N2O adsorbed on Mo(110) precovered with 2.3 (EtCp) per nm², 1.75 nm² cell by rev-vdW-DF2 (remark: an adsorbed state may be short-lived; it may split as it lands) → q_ads (Bader) -1.69 e, change in surface work function after adsorption 0.29 eV, highest harmonic vibrational frequency of the adsorbate 998 cm⁻¹
SiH3 adsorbed on the Cl-precovered (8.0 nm⁻²), Si-terminated (112) surface of tetragonal WSi2, 1.24 nm² of surface per periodic cell by rev-vdW-DF2 (remark: the surface itself rearranges; the layer has a lower arrangement that the search missed; may include a further rebuilding of the surface) → q_ads (Bader) -0.16 e, change in surface work function after adsorption -0.31 eV, highest harmonic vibrational frequency of the adsorbate 2227 cm⁻¹
SiCl4/CO-covered δ-Ni2Si(100) (b < a < c, Ni-terminated, 5.7 CO/nm²), 1.05 nm² of surface per periodic cell by rev-vdW-DF2 → q_ads (Bader) 0.01 e, change in surface work function after adsorption -0.29 eV, highest harmonic vibrational frequency of the adsorbate 601 cm⁻¹
AlF2 adsorbed on Al-terminated Ni2Al3(10-11) by rev-vdW-DF2 → q_ads (Bader) -0.84 e, ΔΦ_ads at an area of 1.21 nm² per adsorbate 0.76 eV, highest harmonic vibrational frequency of the adsorbate 793 cm⁻¹
trimethylindium (TMIn) adsorbed on a bare Nb(110) slab, molecularly adsorbed at 0.81 per nm² by r²SCAN+rVV10 (remark: at best metastable, as a reacted form is lower in r2SCAN+rVV10) → adsorbate net charge from Bader analysis -0.86 e, Φ(with adsorbate) − Φ(without adsorbate) -0.47 eV
AlI3 adsorbed on Al/Sc-terminated Al3Sc(111) precovered with 8.6 Cl per nm², 1.16 nm² cell by rev-vdW-DF2 → q_ads (Bader) 0.13 e, change in surface work function after adsorption 0.49 eV, highest harmonic vibrational frequency of the adsorbate 393 cm⁻¹
Ru(dmpd)2 adsorbed on Ru(10-15) precovered with 5.9 NH per nm², 1.69 nm² cell, dmpd: 2,4-dimethylpentadienyl by rev-vdW-DF2 (remark: the layer rearranges into a higher form than its reference, and a lower one may exist; the search may have missed a lower arrangement of the layer) → q_ads (Bader) -0.81 e, change in surface work function after adsorption -0.39 eV, highest harmonic vibrational frequency of the adsorbate 3091 cm⁻¹
Al(CH3)2 adsorbed on Al-terminated γ-TiAl(110) precovered with 17.5 Al per nm², 1.37 nm² of surface per periodic cell by rev-vdW-DF2 (remark: an adsorbed state may be short-lived) → q_ads (Bader) 0.27 e, change in surface work function after adsorption 0.05 eV, highest harmonic vibrational frequency of the adsorbate 3000 cm⁻¹
Ir adatom on B/Ir(111) at a precoverage of 23.3 B per nm², 1.03 nm² of surface per periodic cell by rev-vdW-DF2 (remark: the search may have missed a lower arrangement of the layer) → q_ads (Bader) -0.13 e, change in surface work function after adsorption -0.10 eV, highest harmonic vibrational frequency of the adsorbate 163 cm⁻¹
SiH2Cl2 adsorbed on a bare anatase TiO2(001) slab, molecularly adsorbed at 0.78 per nm² by r²SCAN+rVV10 (remark: partly dissociated, with a bond stretched by over 18%; the real surface's reconstruction is left out; the surface is metastable, as it has a lower form; at best metastable, as a reacted form is lower in r2SCAN+rVV10) → adsorbate net charge from Bader analysis 0.20 e, adsorption-induced vacuum level shift 0.51 eV
CH3CH2CHC adsorbed on Al/Cu-terminated η2-CuAl(001) (axes b < c < a) by rev-vdW-DF2 → q_ads (Bader) -1.48 e, ΔΦ_ads at an area of 1.23 nm² per adsorbate -0.30 eV, highest harmonic vibrational frequency of the adsorbate 3013 cm⁻¹
SiH3N(CH3)2(ads) on Mo3Si(110) (Si-term., 3.7 N(CH3)2/nm² preadsorbed), 1.35 nm² of surface per periodic cell by rev-vdW-DF2 (remark: the layer rearranges into a higher form than its reference, and a lower one may exist; the search may have missed a lower arrangement of the layer) → q_ads (Bader) -0.40 e, change in surface work function after adsorption 0.26 eV, highest harmonic vibrational frequency of the adsorbate 3010 cm⁻¹
InMe3 adsorbed on zinc-blende ZnS(110), with one H2S for each top Zn, a third of them split into SH and H, molecularly adsorbed at 0.82 per nm² by r²SCAN+rVV10 → adsorbate net charge from Bader analysis -0.08 e, adsorption-induced vacuum level shift 0.29 eV
pyrrole adsorbed on Si(111), with one H on each top Si atom, coverage 0.87 per nm², intact by r²SCAN+rVV10 → adsorbate net charge from Bader analysis 0.01 e, adsorption-induced vacuum level shift 0.12 eV
Al(C2H5)3 adsorbed on aluminum-terminated Al3Ta(110) after deposition of 17.2 at./nm² of aluminum, 1.4 nm² of surface per periodic cell by rev-vdW-DF2 → q_ads (Bader) -0.20 e, change in surface work function after adsorption 0.06 eV, highest harmonic vibrational frequency of the adsorbate 2985 cm⁻¹
CCC adsorbed on Al/Ru-terminated RuAl(110) by rev-vdW-DF2 → q_ads (Bader) -1.61 e, ΔΦ_ads at an area of 1.01 nm² per adsorbate 0.20 eV, highest harmonic vibrational frequency of the adsorbate 1415 cm⁻¹
Hf(NH2)Cp adsorbed on Hf/N-terminated HfN(100) by rev-vdW-DF2 → q_ads (Bader) -0.13 e, ΔΦ_ads at an area of 1.03 nm² per adsorbate 0.01 eV, highest harmonic vibrational frequency of the adsorbate 3404 cm⁻¹
SiH2I adsorbed on the Co/Si-terminated (100) surface of CoSi at an acetylacetonate precoverage of 2.6 nm⁻², 1.56 nm² cell, acac: acetylacetonate by rev-vdW-DF2 → q_ads (Bader) 0.03 e, change in surface work function after adsorption -0.18 eV, highest harmonic vibrational frequency of the adsorbate 2176 cm⁻¹
BCl3 adsorbed on α-cristobalite SiO2(101) with 4.9 Cl per nm², coverage 0.61 per nm², intact by r²SCAN+rVV10 → adsorbate net charge from Bader analysis 0.00 e, adsorption-induced vacuum level shift 0.01 eV
acetylacetone (enol) adsorbed on bare WC(0001), ending in W, coverage 1.14 per nm², intact by r²SCAN+rVV10 → adsorbate net charge from Bader analysis -1.34 e, Φ(with adsorbate) − Φ(without adsorbate) -1.36 eV
CHOH adsorbed on the Si-terminated HfSi(210) surface (b < c < a) by rev-vdW-DF2 → q_ads (Bader) -1.23 e, ΔΦ_ads at an area of 1.07 nm² per adsorbate -0.39 eV, highest harmonic vibrational frequency of the adsorbate 3556 cm⁻¹
Ni(cyclo[C(CHCH3)CHCHCHCH])(EtCp) adsorbed on Ni/Si-terminated NiSi(010) (axes b < a < c) by rev-vdW-DF2 (remark: an adsorbate's ring lies on the surface, and has nearly left its metal) → q_ads (Bader) -2.75 e, ΔΦ_ads at an area of 1.73 nm² per adsorbate -1.01 eV, highest harmonic vibrational frequency of the adsorbate 3079 cm⁻¹
Hf(NMe2)4 adsorbed on TiN(111), with a full layer of F in the places of the next N, coverage 1.08 per nm², intact by r²SCAN+rVV10 (remark: an idealized termination) → adsorbate net charge from Bader analysis 0.08 e, Φ(with adsorbate) − Φ(without adsorbate) -0.13 eV
SiH2SiH2 adsorbed on Sc/Si-terminated ScSi(010) (axes c < a < b) by rev-vdW-DF2 → q_ads (Bader) -1.26 e, ΔΦ_ads at an area of 1.16 nm² per adsorbate 1.07 eV, highest harmonic vibrational frequency of the adsorbate 2011 cm⁻¹